crystal	symmetry	case	functional	remark	E$_{vac}$ − E$_F$ [eV]
monoclinic CrRh$_2$Te$_4$(1 1 0) slab	C2/m, #12	3.8 Å film	DFT (r2SCAN)	doubtful	4.47
tetragonal YSc$_2$Sb$_3$(1 0 0) slab	I4/mmm, #139	8.4 Å film	DFT (PBEsol)	-	4.09
NiAg8	I4/mmm	(110) surface, 18.0 Å film	BEEF-vdW	-	4.49
tetragonal Pt$_3$Ag$_2$(1 1 0) slab	I4/mmm, #139	7.8 Å film	hybrid DFT (HSE06)	-	4.98
Y2Ni3B6	Cmmm	(010) surface, 12.9 Å film	MS-PBEl	-	3.04
rhombohedral CoCuAl$_3$(11-20) slab	R3m, #160	5.5 Å film	DFT (PBEsol)	-	4.24
trigonal Cu$_2$Al(10-10) slab	P-3m1, #164	7.1 Å film	DFT (PBEsol)	doubtful: the cells may differ in a second way, such as a distortion that only some of them made, so their differences needn't come from the stated change	4.46
Mo4GaGeC2	P-6m2	(11-20) surface, 7.7 Å film	r2SCAN+SOC	-	4.26
trigonal AgMnSe$_2$(10-10) slab	P-3m1, #164	6.5 Å film	DFT (PBEsol)	-	5.16
tetragonal HfPd$_2$Au(1 1 0) slab	P4/mmm, #123	7.3 Å film	BLYP	-	4.25
chromium diphosphide	-	thin film exposing the (100) face, about 7 Å thick, with W for the outermost Cr	hybrid DFT (HSE06)	-	4.58
PdTeI2	-	S substituting for I (2-fold site) in a sheet, 6.25% S	DFT (r2SCAN)	doubtful	6.06
Co$_2$PtAl$_3$	-	thin film exposing the (110) face, about 8 Å thick (on the ordered crystal's own axes), with Si for the outermost Al	DFT (r2SCAN)	doubtful	4.93
hexagonal Ca$_3$Sn(10-11) slab	P6$_3$/m, #176	12.4 Å film	DFT (r2SCAN)	-	3.21
LaSb	P4/mmm	(110) surface, 17.5 Å film	r2SCAN+rVV10	doubtful	3.48
orthorhombic RuSb(0 1 0) slab	Pnma, #62	7.6 Å film	hybrid DFT (HSE06)	-	4.56
tetragonal Nb$_2$MoNi(1 1 0) slab	P4/mmm, #123	9.1 Å film	hybrid DFT (HSE06)	-	4.45
tetragonal Hf$_2$ZrNi(1 1 0) slab	P4/mmm, #123	8.9 Å film	mBEEF	-	3.70
cubic CrIrGa$_2$(1 1 0) slab	Fm-3m, #225	8.5 Å film	DFT (PBEsol)	-	4.82
monoclinic Nb$_5$V(0 1 0) slab	C2/m, #12	13.6 Å film	DFT (PBEsol)	-	4.64
tetragonal BaCuBiAs(1 0 0) slab	P4/nmm, #129	6.5 Å film	DFT (PBEsol)	-	3.60
PtNb2S6	C2/m	sheet, 2 layers	TM	doubtful	5.60
rhombohedral Mg$_2$Au$_4$AgAl(11-20) slab	R-3m, #166	4.5 Å film	hybrid DFT (HSE06)	-	4.26
tetragonal Fe$_2$Al(1 1 0) slab	I4$_1$/amd, #141	6.3 Å film	HISS	-	4.09